formula	symmetry	system	functional	distance between the Mo-C neighbours that the load stretches most (at 0% tensile strain) [Å]	distance between the Mo-C neighbours that the load stretches most (at 1% tensile strain) [Å]	distance between the Mo-C neighbours that the load stretches most (at 2.5% tensile strain) [Å]	distance between the Mo-C neighbours that the load stretches most (at 5% tensile strain) [Å]	distance between the Mo-C neighbours that the load stretches most (at 7.5% tensile strain) [Å]	distance between the Mo-C neighbours that the load stretches most (at 10% tensile strain) [Å]
molybdenum hemicarbide	Pbcn	ζ-Fe2N-type structure, axes a < c < b, in tension along [001], other stresses relaxed	r2SCAN	2.097	2.106	2.121	2.149	2.180	2.214